Simulation summary

ferroelectric orthorhombic HfO₂, Ti atom occupying a Hf lattice site, charge -2, spin 1, about C1 symmetry / PBEsol on HSE06 geometries (remark: the electron may be partly the host's own) / net spin on all the Hf atoms: 0.24 electrons / net spin on all the O atoms: 0.32 electrons / net spin on all the Ti atoms: 1.45 electrons
HfO₄Zr [Pc], Si–Si complex (Si(Hf)–Si(Hf)), polar orthorhombic phase, Hf and Zr in alternate (001) planes, charge +1, spin 1/2, about C1 symmetry / r2SCAN on HSE06 geometries (remark: a lower, rearranged state exists) / net spin on all the Hf atoms: 0.00 electrons / net spin on all the O atoms: 1.03 electrons / net spin on all the Si atoms: -0.02 electrons / net spin on all the Zr atoms: -0.01 electrons